Computed values

compound; case; functional; remark; result
bare molybdenum(110); "reaction C2F3O* → CF3* + CO* at a full inhibitor layer of CF3COOH (bound by CF3COOH → C2OF3* + O* + ½ H2; 3.9 per nm²), 1.54 nm² cell"; r2SCAN+rVV10; "this method missed its lab check on layers' densities and losses; the products may lie far above their lowest places"; ΔE_rxn (adsorbed products) 1.37 eV
CH2C(O)O + O → CHC(O)O + OH reaction with all species adsorbed on Ru(10-11); -; r2SCAN+rVV10//rev-vdW-DF2; not checked against measurements; reaction energy with each species adsorbed separately 0.73 eV